formula; space group; system; functional; remark; result
InCuAu; P6_3/mmc; -; GGA-PBEsol; -; mean density of states in a window of roughly ±0.2 eV centred on E_F 0.187 states/eV per atom
AlAgLi2; F-43m; using the Li2AgSn cell parameters; r²SCAN; -; "mean density of states in a window of roughly ±0.2 eV centred on E_F 0.336 states/eV per atom; mean Fermi velocity ⟨v_F⟩ 9.988 10⁵ m/s"
HfTaTe4; P2/m; -; PBE+D3(BJ); -; mean density of states in a window of roughly ±0.2 eV centred on E_F 0.511 states/eV per atom
SnZn; I-4m2; -; GGA-PBE; -; "mean density of states in a window of roughly ±0.2 eV centred on E_F 0.536 states/eV per atom; mean Fermi velocity ⟨v_F⟩ 11.79 10⁵ m/s"
Fe3CoPtNi; P3m1; -2.25% biaxial strain in the (0001) plane, other dimensions held; DFT-LDA; doubtful; "mean density of states in a window of roughly ±0.2 eV centred on E_F 1.144 states/eV per atom; spin polarization P close to the Fermi level 37.65 %; direction-averaged in-plane stress σ_ip (positive for tension) -13.17 GPa"
Pt2LaGeSi; Pmm2; +3% biaxial strain parallel to (100); GGA-PBE; -; "mean density of states in a window of roughly ±0.2 eV centred on E_F 0.559 states/eV per atom; total energy per atom referenced to zero strain 21.84 meV/atom; direction-averaged in-plane stress σ_ip (positive for tension) 5.461 GPa"
ZnPd2Lu4Mg; R-3m; +2.4% biaxial strain parallel to (0001); WC; -; mean density of states in a window of roughly ±0.2 eV centred on E_F 0.561 states/eV per atom
PdZrGe2; Pmc2_1; -; GGA-PBE; -; mean density of states in a window of roughly ±0.2 eV centred on E_F 0.505 states/eV per atom